Task: estimate the r²SCAN result for La6Pt13Zn4 (space group Im-3m).
Answer: lightness (L*) 75, CIE 1976 a* coordinate 2, b* 6 and C* value in CIELAB color space 6

Task: estimate the r²SCAN result for MgIr5 (space group R32).
Answer: lightness (L*) 84, CIE 1976 a* coordinate -1, b* 0.00 and C* value in CIELAB color space 1

Q: What does r²SCAN give for NiIrZnIn (space group F-43m)?
A: The lightness (L*) is 79, the CIE 1976 a* coordinate is 1, the b* is 3 and the C* value in CIELAB color space is 3.

Task: estimate the r²SCAN result for BaNi5Ga3 (space group Cmcm).
Answer: lightness (L*) 81, CIE 1976 a* coordinate 1, b* 7 and C* value in CIELAB color space 8

Q: What does r²SCAN give for Sc4PTe2S (space group P2/m)?
A: The lightness (L*) is 64, the CIE 1976 a* coordinate is 6, the b* is 8 and the C* value in CIELAB color space is 10.

Q: What does r²SCAN give for Ca3Ga2Ge2 (space group C2/m)?
A: The lightness (L*) is 72, the CIE 1976 a* coordinate is 6, the b* is -3 and the C* value in CIELAB color space is 6.

Q: What does r²SCAN give for Hf4CuGe4 (space group C2/m)?
A: The lightness (L*) is 75, the CIE 1976 a* coordinate is -1, the b* is 2 and the C* value in CIELAB color space is 2.

Task: estimate the r²SCAN result for Hf2ZrRu3 (space group P4/mmm).
Answer: lightness (L*) 76, CIE 1976 a* coordinate 2, b* 3 and C* value in CIELAB color space 4